DFT results

Calculations on Ni$_{6}$CoMn [P4/mmm] (ε$_{biax}$ = +4.5% in the (001) plane) with MACE-MPA-0 (machine-learned potential) yield a mean atomic volume of 12 Å³ per atom. With GFN1-xTB (tight binding), we obtain for CSi3 [P3m1] a bulk modulus K of 115 GPa.